Calculated properties

- HfZrMoCu in P4mm: vdW-DF3-opt2 electronic DOS in a window of about ±0.2 eV centered on the Fermi energy 0.869 states/eV per atom, average band velocity magnitude at E_F 3.782 10⁵ m/s
- HfTiAuCu in P4mm: PBEsol Debye temperature (elastic) 308.4 K
- MgHg₆Se₅Te₂ in R3m: LDA volume per atom 30 Å3/atom
- CuAl₃P₂Se₂ in P4̄m2: PET-OMat-S+D3(BJ) (machine-learned potential) softest optical mode frequency at q = 0 (negative if unstable) 61.56 cm-1
- PtPd3Mn4 in I4/mmm, -3.6% uniaxial strain along [100], other dimensions held: HSE06 magnetic moment per atom 0.0 μ_B/atom
- Hg₃Mg₃ZnSe₇ in R3: PBEsol electron effective mass 0.08 m_0
- ordered CaAuAs₀.₇₅P₀.₂₅ in Fmm2: HSE06 volume per atom 22 Å3/atom
- BaSrTiSe₄ in P2₁/m: optB88-vdW electron effective mass 1.39 m_0
- HfSe in P-6m2, on the lattice of TiSe: r²SCAN softest optical mode frequency at q = 0 (negative if unstable) 264.2 cm-1
- PbCdSe₂ in R3̄m, +2% [0001] uniaxial strain: PBEsol volume per atom 25 Å3/atom
- TiNbNi in Ima2: LDA (remark: doubtful: it includes the strain energy of another functional's geometry) E_form -0.2 eV per atom
- HfCuSn in F-43m: vdW-DF3-opt1 (remark: without LO-TO splitting) highest Γ-point phonon frequency 202 cm-1
- Al₂BiPTe₄ in P2/m: PBEsol compression modulus 55 GPa
- Ni₁₀SnSb in C2/m: PBEsol longitudinal wave speed c_L in a polycrystal 5.576 km/s, transverse acoustic velocity v_T in polycrystalline form 2.764 km/s, Debye temperature (elastic) 406.6 K
- K3LuTa2O8 in P-3m1: HSE06 calculated min. direct gap 5.948 eV
- argutite (germanium(IV) oxide), under uniaxial strain of +2.4% in the [110] direction, other dimensions fixed: HSE06 calculated band gap E_g 3.4 eV; vs expt.: unstrained GeO2 (rutile, P42/mnm): band gap 4.68 eV